Calculated properties

BO₀.₉₁N₀.₃₉ deposited on 4H-SiC
functional: r2SCAN
remark: a learned potential made the glass
gate dielectric density: 1.680 g/cc
optical dielectric constant of the insulator: 2.305

rhombohedral CaSnF₆(011̄2) covered by hexagonal WB₂(0001)
functional: r2SCAN+rVV10
shortest interatomic distance across the interface: 2.10 Å
interface dipole (ID): 0.48 eV

ZrO₂ covered by crystalline Ti₃TaC₄, with 4.5 interfacial O atoms per nm²
functional: r2SCAN
remark: a learned potential made the glass; this method failed its lab check
Φm,eff: 3.659 eV

IrSi on a Si(111) substrate, with segregated Ti
functional: r2SCAN with HSE06 band edges
remark: this method failed its lab check
n-type Schottky barrier height: 0.73 eV
p-type Schottky barrier height: 0.39 eV